DFT results

Compound & Space group & Theory & Mean distance from Ge to its 4 nearest neighbours [Å] \\
\hline
MgSn₄GeO₆ & #25 & r2SCAN+rVV10 & 2.068 \\